{"compound": "clean Ru(0001)", "system": "reaction SiH2(NEt2)2 → C8H21N2Si* + H* (by C-H scission; SiH2(NEt2)2 = bis(diethylamino)silane) at a full inhibitor layer of butanethiol (bound by BuSH → C4H9S* + ½ H2; 5.7 per nm²), less one molecule per cell,, 1.57 nm² periodic slab model", "method": "r2SCAN+rVV10", "remark": "an unconfirmed saddle", "reacting C-H distance at the transition state [Å]": 1.59, "reacting H-Ru distance at the transition state [Å]": 1.71, "reacting C-Ru distance at the transition state [Å]": 2.31}
{"compound": "hydroxylated monoclinic ZrO₂(-111) with 4.5 bridging OH nm⁻²", "system": "MoCl5 adsorbed on a full inhibitor layer of ethanol (bound by EtOH + OH* → C2H5O* + H2O; 4.5 per nm²), less one molecule per cell,, 1.33 nm² periodic slab model", "method": "transition-state theory on r2SCAN+rVV10", "remark": "not checked against measurements; with estimated vibrations", "Arrhenius activation energy of molecular desorption (400 °C) [eV]": 1.75, "log10 of the prefactor of molecular desorption in s⁻¹ (400 °C)": 17.8, "log10 of the rate constant of molecular desorption in s⁻¹ (250 °C)": 0.9, "log10 of the rate constant of molecular desorption in s⁻¹ (400 °C)": 4.7, "log10 of the rate constant of molecular desorption in s⁻¹ (550 °C)": 7.1}
{"compound": "amorphous HfO2 with 6.7 OH per nm²", "system": "reaction O-H* + GaCl3 → O-GaCl2* + HCl at a full inhibitor layer of aniline (bound by aniline + OH* → C6H6N* + H2O; 4.2 per nm²), 1.19 nm² cell, gas at 10 Pa", "method": "transition-state theory on r2SCAN+rVV10", "remark": "not checked against measurements; one patch of a glass that a learned potential made; with estimated vibrations", "log10 of the prefactor of the reaction from the adsorbed state in s⁻¹ (250 °C)": 13.1, "log10 of the rate constant of the reaction from the adsorbed state in s⁻¹ (250 °C)": -2.1}
{"compound": "TiN (100), bare", "system": "reaction ZrCp(NMe2)3 → Zr(C5H5)(NMe2)2* + NMe2* (ZrCp(NMe2)3 = (cyclopentadienyl)tris(dimethylamido)zirconium) at a full inhibitor layer of butanethiol (bound by BuSH → C4H9S* + ½ H2; 5.6 per nm²), less one molecule per cell,, 1.78 nm² periodic slab model", "method": "r2SCAN+rVV10", "remark": "not checked against measurements; from a constrained structure, not a true saddle; the inhibitors move aside, over an unknown barrier; the reference layer relaxed to a lower form", "transition-state energy (relative to the separated reactants) [eV]": 4.77, "shift of the transition-state energy by the inhibitor (inhibited less uninhibited surface, each at its best site) [eV]": 6.41}
{"compound": "Cl-Si(100) (2×1, singly terminated dimer atoms) relative to a-SiO₂ at a surface OH coverage of 4.1 nm⁻²", "system": "initial uptake of bis(cyclopentadienyl)ruthenium with no inhibitor, precursor partial pressure 10 Pa", "method": "transition-state theory on HSE06-D3(BJ)//r2SCAN+rVV10 (no better than guessing on published processes)", "remark": "r2SCAN+rVV10 missed its lab check on sticking probabilities; first steps on ideal surfaces, not a film's selectivity; one patch of a glass that a learned potential made; the limits are for a further step that takes 1 s or no time; the slab has a lower form; this approach missed its lab check on selectivity; uptake on Cl-terminated Si may be too high", "lower limit of log10 of the uptake rate on Cl-terminated Si over that on SiO2 (150 °C)": -34.7, "lower limit of log10 of the uptake rate on Cl-terminated Si over that on SiO2 (250 °C)": -30.6, "lower limit of log10 of the uptake rate on Cl-terminated Si over that on SiO2 (350 °C)": -26.5, "upper limit of log10 of the uptake rate on Cl-terminated Si over that on SiO2 (150 °C)": -24.5, "upper limit of log10 of the uptake rate on Cl-terminated Si over that on SiO2 (250 °C)": -20.9, "upper limit of log10 of the uptake rate on Cl-terminated Si over that on SiO2 (350 °C)": -18.3}
{"compound": "OH-terminated amorphous Al₂O₃ (7.2 OH nm⁻²)", "system": "reaction Si3H8 → SiH(SiH3)2* + H* (with one of the surface's OH pulled off it and onto the Si in the product's settled form, so that the unit has no bond to the surface), 1.11 nm² slab cell, gas phase at 10 Pa", "method": "transition-state theory on r2SCAN+rVV10", "remark": "this method missed its lab check on sticking probabilities; a higher saddle may lie on the way; a product has no bond to the surface, and might desorb; includes a surface proton's move; one patch of a glass that a learned potential made; the product can fall back, so it assumes a further step that takes 1 s; the slab has a lower form; with estimated vibrations", "log10 of the net rate per site in s⁻¹, ignoring competing reactions (150 °C)": -12.7, "log10 of the net rate per site in s⁻¹, ignoring competing reactions (250 °C)": -13.1, "log10 of the net rate per site in s⁻¹, ignoring competing reactions (350 °C)": -13.4, "log10 of the net rate per site in s⁻¹, ignoring competing reactions (450 °C)": -13.6}
{"compound": "methylated a-SiO₂ representing SiOCH, with surface densities of 2.8 nm⁻² for Si-CH₃ and 1.4 nm⁻² for OH", "system": "reaction O-H* + TiI4 → O-TiI3* + HI at a full inhibitor layer of (dimethylamino)trimethylsilane (bound by SiMe3(NMe2) + H* → SiC3H9* + C2H7N; 0.7 per nm²), 1.45 nm² periodic slab model", "method": "ωB97M-V//r2SCAN+rVV10", "remark": "not checked against measurements; one patch of a glass that a learned potential made; the slab may have a lower form", "transition-state energy (relative to the separated reactants) [eV]": 0.45, "activation barrier (from the adsorbed state) [eV]": 1.17, "shift of the transition-state energy by the inhibitor (inhibited less uninhibited surface, each at its best site) [eV]": 0.53, "reaction energy (from the separated reactants to the adsorbed products) [eV]": -0.35, "reaction energy (from the separated reactants to the separated products) [eV]": 0.10}
{"compound": "Si₀.₅Ge₀.₅(100)-(2×1):Cl (1 Cl per dimer atom)", "system": "reaction SiCl4 → SiCl3* + Cl* (opening one of the surface's Si-Ge bonds), 1.22 nm² slab cell, gas phase at 10 Pa", "method": "transition-state theory on rev-vdW-DF2//r2SCAN+rVV10", "remark": "this method missed its lab check on sticking probabilities; one random arrangement of the alloy; the product can fall back, so it assumes a further step that takes 1 s", "log10 of the net rate per site in s⁻¹, ignoring competing reactions (150 °C)": -30.9, "log10 of the net rate per site in s⁻¹, ignoring competing reactions (250 °C)": -26.0, "log10 of the net rate per site in s⁻¹, ignoring competing reactions (350 °C)": -23.8, "log10 of the net rate per site in s⁻¹, ignoring competing reactions (450 °C)": -22.3}
{"compound": "disordered RuO2 layer on Ru(0001), with 3.8 OH per nm² (a model of ruthenium's native oxide)", "system": "tricarbonyl(trimethylenemethane)ruthenium adsorbed on a full inhibitor layer of butylphosphonic acid (bound by BuPO3H2 + OH* → PC4H10O3* + H2O; 3.8 per nm²), less one molecule per cell,, 1.57 nm² cell, gas at 10 Pa", "method": "transition-state theory on r2SCAN+rVV10", "remark": "not checked against measurements; its electronic state is in doubt; one patch of a glass that a learned potential made; the reference layer relaxed to a lower form; with estimated vibrations", "log10 of the equilibrium fractional coverage by the intact molecule, ignoring reactions (250 °C)": -8.8}
{"compound": "model native oxide of Mo: a-MoO₃, 4.1 OH nm⁻²", "system": "reaction Ru(tmm)(CO)3 → Ru(tmm)(CO)2* + CO (Ru(tmm)(CO)3 = tricarbonyl(trimethylenemethane)ruthenium) at a full inhibitor layer of bis(dimethylamino)dimethylsilane (bound by SiMe2(NMe2)2 + H* → SiC4H12N* + C2H7N; 2.0 per nm²), less one molecule per cell,, 1.46 nm² slab cell, gas phase at 10 Pa", "method": "transition-state theory on optB88-vdW//r2SCAN+rVV10", "remark": "not checked against measurements; an unconfirmed saddle; one patch of a glass that a learned potential made; with estimated vibrations", "log10 of the net rate per site in s⁻¹, ignoring competing reactions (150 °C)": -8.8, "log10 of the net rate per site in s⁻¹, ignoring competing reactions (250 °C)": -7.0, "log10 of the net rate per site in s⁻¹, ignoring competing reactions (350 °C)": -5.8}
{"compound": "model native oxide of W: a-WO₃, 4.1 OH nm⁻²", "system": "reaction C5H13O3Si* + H* → C5H14O3Si at a full inhibitor layer of trimethoxy(propyl)silane (bound by Si(nPr)(OMe)3 + H* → SiC5H13O2* + CH4O; 2.0 per nm²), 1.46 nm² periodic slab model", "method": "optB88-vdW//r2SCAN+rVV10", "remark": "r2SCAN+rVV10 missed its lab check on layers' densities and losses; one patch of a glass that a learned potential made; other bonds change too; the reference surface relaxed to a lower form", "reaction energy (to the separated products) [eV]": 2.65, "desorption energy of the gaseous product [eV]": 2.01}
{"compound": "clean Cu(111)", "system": "HfCl4 adsorbed on a full inhibitor layer of octylphosphonic acid (bound by OctPO3H2 → PC8H18O3* + ½ H2; 5.4 per nm²), 1.48 nm² periodic slab model", "method": "transition-state theory on optB88-vdW//r2SCAN+rVV10", "remark": "not checked against measurements; with estimated vibrations", "log10 of the rate constant of molecular desorption in s⁻¹ (150 °C)": 12.5}
{"compound": "(0001) face of beta-Si₃N₄ carrying 6.0 silicon-hydrogen bonds and 6.0 NH groups per square nanometre", "system": "reaction N-H* + Ru(dmbd)(CO)3 → N-Ru(CO)3(dmbd·H)* (Ru(dmbd)(CO)3 = tricarbonyl(2,3-dimethylbutadiene)ruthenium), 1.50 nm² periodic slab model", "method": "optB88-vdW//r2SCAN+rVV10", "remark": "r2SCAN+rVV10 missed its lab check on barriers; a lower path may exist", "activation barrier (from the adsorbed state) [eV]": 3.17, "transition-state energy (relative to the separated reactants) [eV]": 2.40}
{"compound": "clean Mo(110)", "system": "MoCl5 adsorbed on a full inhibitor layer of iodoethane (bound by EtI → C2H5* + I*; 2.6 per nm²), less one molecule per cell,, 1.54 nm² periodic slab model", "method": "transition-state theory on r2SCAN+rVV10", "remark": "not checked against measurements; the inhibitors move aside, over an unknown barrier; with estimated vibrations", "Arrhenius activation energy of molecular desorption (400 °C) [eV]": 5.00, "log10 of the prefactor of molecular desorption in s⁻¹ (400 °C)": 18.1, "log10 of the rate constant of molecular desorption in s⁻¹ (250 °C)": -30.1, "log10 of the rate constant of molecular desorption in s⁻¹ (400 °C)": -19.3, "log10 of the rate constant of molecular desorption in s⁻¹ (550 °C)": -12.5}
{"compound": "clean W(110)", "system": "reaction MoF6 → MoF5* + F* at a full inhibitor layer of butylphosphonic acid (bound by BuPO3H2 → PC4H10O3* + ½ H2; 5.4 per nm²), 1.48 nm² periodic slab model", "method": "rev-vdW-DF2//r2SCAN+rVV10", "remark": "not checked against measurements; the inhibitors move aside, over an unknown barrier", "reaction energy (from the separated reactants to the adsorbed products) [eV]": 0.03}
{"compound": "AlN(0001), with NH2 on three in four of the top Al atoms and NH3 on the rest, carrying the product of N-H* + Ru(EtCp)(NC4H4) → N-Ru(EtCp)* + pyrrole", "system": "reaction Ru(EtCp)* + H2 → RuH* + EtCpH, 1.00 nm² cell", "method": "rev-vdW-DF2//r2SCAN+rVV10", "remark": "not checked against measurements; a higher saddle may lie on the way; the polar slab has an unscreened field; the precursor's own reaction is doubtful", "activation barrier (from the adsorbed state) [eV]": 1.19, "transition-state energy (relative to the separated reactants) [eV]": 1.11}
{"compound": "bare C54-TiSi2(001)", "system": "reaction C6H6N* + H2O → aniline + OH* at a full inhibitor layer of aniline (bound by aniline → C6H6N* + H*; 4.5 per nm²), 1.57 nm² cell, gas at 10 Pa", "method": "transition-state theory on rev-vdW-DF2//r2SCAN+rVV10", "remark": "r2SCAN+rVV10 missed its lab check on layers' densities and losses; the slab has a lower form", "Arrhenius activation energy of desorption of the gaseous product (250 °C) [eV]": 1.37, "log10 of the rate constant of desorption of the gaseous product in s⁻¹ (250 °C)": 5.1}
{"compound": "clean Co(0001)", "system": "reaction Ru(EtCp)2 → C14H17Ru* + H* (by C-H scission; Ru(EtCp)2 = bis(ethylcyclopentadienyl)ruthenium) at a full inhibitor layer of butylphosphonic acid (bound by BuPO3H2 → PC4H10O3* + ½ H2; 5.4 per nm²), less one molecule per cell,, 1.47 nm² slab cell, gas phase at 10 Pa", "method": "transition-state theory on r2SCAN+rVV10", "remark": "not checked against measurements; with estimated vibrations", "Arrhenius activation energy of the reaction from the adsorbed state (250 °C) [eV]": 2.02, "log10 of the prefactor of the reaction from the adsorbed state in s⁻¹ (250 °C)": 13.1, "log10 of the rate constant of the reaction from the adsorbed state in s⁻¹ (250 °C)": -6.4, "log10 of the reverse rate constant in s⁻¹ (250 °C)": 7.5, "log10 of the reaction probability per collision (250 °C)": -19.9}